crystal & symmetry & system & functional & result \\
\hline
Ag6 Al2 Zr1 & I4/mmm & - & PBEsol & theoretical density 8.64 g/cm3; signed distance to the hull of all other phases (positive above) 49 meV atom⁻¹; Fermi-level density of states 0.33 per eV per atom \\
Zr9In4C6 & R-3m & - & r²SCAN & theoretical density 6.97 g/cm3; signed distance to the hull of all other phases (positive above) 62 meV atom⁻¹; cohesion energy 6.40 eV atom⁻¹; Fermi-level density of states 0.26 per eV per atom \\
Ba2 Bi2 O5 & Pbam & - & r2SCAN+U & theoretical density 7.86 g/cm3 \\
N2 O1 Ti2 & P1 & - & r2SCAN+rVV10 & theoretical density 4.46 g/cm3; signed distance to the hull of all other phases (positive above) 62 meV atom⁻¹; cohesion energy 6.65 eV atom⁻¹ \\
Ag1 Ir1 O4 Zn2 & P-3m1 & - & r²SCAN & theoretical density 8.17 g/cm3; signed distance to the hull of all other phases (positive above) 122 meV atom⁻¹; cohesion energy 4.09 eV atom⁻¹ \\
Fe3 Ga2 & R-3m & - & r²SCAN & theoretical density 7.44 g/cm3; signed distance to the hull of all other phases (positive above) 64 meV atom⁻¹; cohesion energy 3.99 eV atom⁻¹; Fermi-level density of states 0.48 per eV per atom \\
Al1 Cu4 Ni1 & P-6 & - & r²SCAN & theoretical density 8.11 g/cm3; signed distance to the hull of all other phases (positive above) 57 meV atom⁻¹; cohesion energy 4.14 eV atom⁻¹; Fermi-level density of states 0.35 per eV per atom \\
As3 Sr2 Y2 & R-3m & - & optB86b-vdW & theoretical density 4.43 g/cm3; signed distance to the hull of all other phases (positive above) 86 meV atom⁻¹; Fermi-level density of states 0.34 per eV per atom \\
Hg22 Mg8 Na1 Ru1 Se32 & Cmm2 & - & r2SCAN+rVV10 & theoretical density 6.72 g/cm3; signed distance to the hull of all other phases (positive above) 85 meV atom⁻¹; cohesion energy 2.47 eV atom⁻¹ \\
Ba3Zr3O8 & P4/mmm & - & r²SCAN & theoretical density 6.10 g/cm3; signed distance to the hull of all other phases (positive above) 64 meV atom⁻¹; cohesion energy 6.64 eV atom⁻¹; Fermi-level density of states 0.08 per eV per atom \\
C7 Ta4 Ti4 & R3m & spin polarization neglected & r²SCAN & theoretical density 9.82 g/cm3; cohesion energy 7.80 eV atom⁻¹; Fermi-level density of states 0.259 per eV per atom \\
O4 Pt2 Th1 & I41/a & - & r²SCAN & theoretical density 12.50 g/cm3; signed distance to the hull of all other phases (positive above) 122 meV atom⁻¹; cohesion energy 6.06 eV atom⁻¹ \\